First-principles data

| Formula | Space group | Theory | Result |
|---|---|---|---|
| orthorhombic YbNiIn<sub>2</sub> | Cmcm, #63 | r2SCAN meta-GGA | number of 5d electrons per ytterbium atom in filled states 1.9; barycentre of the filled part of the Yb 5d band referenced to the Fermi energy -3.24 eV; number of 4f electrons per ytterbium atom in filled states 13.7; barycentre of the filled part of the Yb 4f band referenced to the Fermi energy -0.27 eV; number of 3d electrons per nickel atom in filled states 8.9; barycentre of the filled part of the Ni 3d band referenced to the Fermi energy -1.64 eV |
| rhombohedral La<sub>2</sub>SnTe | R-3m, #166 | r²SCAN+rVV10 | number of 5p electrons per tin atom in filled states 3.0; barycentre of the filled part of the Sn 5p band referenced to the Fermi energy -0.88 eV; number of 5s electrons per tellurium atom in filled states 1.6; barycentre of the filled part of the Te 5s band referenced to the Fermi energy -11.45 eV; number of 5p electrons per tellurium atom in filled states 4.5; barycentre of the filled part of the Te 5p band referenced to the Fermi energy -3.19 eV |
| TbAl3 | R-3m | r2SCAN meta-GGA | number of 5d electrons per terbium atom in filled states 2.6; barycentre of the filled part of the Tb 5d band referenced to the Fermi energy -2.27 eV; number of 3p electrons per aluminum atom in filled states 2.0; barycentre of the filled part of the Al 3p band referenced to the Fermi energy -3.17 eV |
| rhombohedral Tl<sub>3</sub>ScPu<sub>3</sub>S<sub>8</sub> | R-3m, #166 | r²SCAN+rVV10 | number of 6s electrons per thallium atom in filled states 1.9; barycentre of the filled part of the Tl 6s band referenced to the Fermi energy -4.84 eV; number of 6p electrons per thallium atom in filled states 0.9; number of 3d electrons per scandium atom in filled states 1.5; number of 6d electrons per plutonium atom in filled states 2.2; number of 5f electrons per plutonium atom in filled states 5.2 |
| cubic Cu<sub>3</sub>FeS<sub>4</sub> | P-43m, #215 | r2SCAN meta-GGA | number of 3d electrons per copper atom in filled states 9.6; barycentre of the filled part of the Cu 3d band referenced to the Fermi energy -2.76 eV; number of 3d electrons per iron atom in filled states 6.4; barycentre of the filled part of the Fe 3d band referenced to the Fermi energy -3.66 eV; number of 3p electrons per sulfur atom in filled states 4.7; barycentre of the filled part of the S 3p band referenced to the Fermi energy -3.76 eV |
| orthorhombic Pu<sub>2</sub>P<sub>3</sub>N<sub>7</sub> | P2<sub>1</sub>2<sub>1</sub>2, #18 | r2SCAN meta-GGA | number of 2p electrons per nitrogen atom in filled states 4.1; occupied N 2p band center relative to the valence band maximum -5.05 eV |
| hexagonal Tl<sub>3</sub>(CO<sub>3</sub>)F | P6<sub>3</sub>/m, #176 | r2SCAN meta-GGA | number of 6s electrons per thallium atom in filled states 1.8; occupied Tl 6s band center relative to the valence band maximum -2.80 eV; number of 6p electrons per thallium atom in filled states 0.6; occupied Tl 6p band center relative to the valence band maximum -3.12 eV; number of 2p electrons per carbon atom in filled states 1.4; occupied C 2p band center relative to the valence band maximum -5.75 eV |
| orthorhombic TiMoP<sub>2</sub> | Imm2, #44 | r2SCAN meta-GGA | number of 3d electrons per titanium atom in filled states 3.0; barycentre of the filled part of the Ti 3d band referenced to the Fermi energy -2.31 eV; number of 4d electrons per molybdenum atom in filled states 5.4; barycentre of the filled part of the Mo 4d band referenced to the Fermi energy -2.97 eV; number of 3p electrons per phosphorus atom in filled states 3.6; barycentre of the filled part of the P 3p band referenced to the Fermi energy -4.02 eV |
| tetragonal YPdPt<sub>2</sub> | P4/mmm, #123 | r2SCAN meta-GGA | number of 4d electrons per yttrium atom in filled states 2.1; barycentre of the filled part of the Y 4d band referenced to the Fermi energy -3.13 eV; number of 4d electrons per palladium atom in filled states 9.3; barycentre of the filled part of the Pd 4d band referenced to the Fermi energy -2.68 eV; number of 5d electrons per platinum atom in filled states 9.0; barycentre of the filled part of the Pt 5d band referenced to the Fermi energy -2.84 eV |
| trigonal NaZnGaF<sub>6</sub> | P-31c, #163 | r2SCAN meta-GGA | number of 2p electrons per fluorine atom in filled states 5.7; occupied F 2p band center relative to the valence band maximum -2.15 eV |
| BaScO2F | P4/mmm | r2SCAN meta-GGA | number of 2p electrons per fluorine atom in filled states 5.6; occupied F 2p band center relative to the valence band maximum -6.09 eV |
| monoclinic ZnMnGe<sub>2</sub>O<sub>6</sub> | P2<sub>1</sub>/c, #14 | r²SCAN+U | number of 3d electrons per zinc atom in filled states 9.9; occupied Zn 3d band center relative to the valence band maximum -5.42 eV; number of 3d electrons per manganese atom in filled states 5.2; occupied Mn 3d band center relative to the valence band maximum -2.09 eV; number of 4s electrons per germanium atom in filled states 0.5; occupied Ge 4s band center relative to the valence band maximum -8.74 eV |
| Bi4MnSe7 | C2/m | r²SCAN+rVV10 | number of 6s electrons per bismuth atom in filled states 2.0; occupied Bi 6s band center relative to the valence band maximum -10.49 eV; number of 6p electrons per bismuth atom in filled states 2.3; number of 3d electrons per manganese atom in filled states 5.3; occupied Mn 3d band center relative to the valence band maximum -2.99 eV; number of 4p electrons per selenium atom in filled states 4.6 |
| orthorhombic Cr<sub>3</sub>N | C222<sub>1</sub>, #20 | r2SCAN meta-GGA | number of 3d electrons per chromium atom in filled states 4.9; barycentre of the filled part of the Cr 3d band referenced to the Fermi energy -2.23 eV; number of 2p electrons per nitrogen atom in filled states 4.2; barycentre of the filled part of the N 2p band referenced to the Fermi energy -6.20 eV |
| CaNi3Ga2 | P6/mmm | r2SCAN meta-GGA | number of 3d electrons per nickel atom in filled states 8.9; barycentre of the filled part of the Ni 3d band referenced to the Fermi energy -1.83 eV; number of 4s electrons per gallium atom in filled states 1.3; barycentre of the filled part of the Ga 4s band referenced to the Fermi energy -6.99 eV; number of 4p electrons per gallium atom in filled states 2.6; barycentre of the filled part of the Ga 4p band referenced to the Fermi energy -3.38 eV |
| rhombohedral CeCoH<sub>6</sub> | R-3m, #166 | r2SCAN meta-GGA | number of 5d electrons per cerium atom in filled states 1.8; occupied Ce 5d band center relative to the valence band maximum -4.35 eV; number of 4f electrons per cerium atom in filled states 1.2; occupied Ce 4f band center relative to the valence band maximum -0.33 eV; number of 3d electrons per cobalt atom in filled states 7.9; occupied Co 3d band center relative to the valence band maximum -2.46 eV |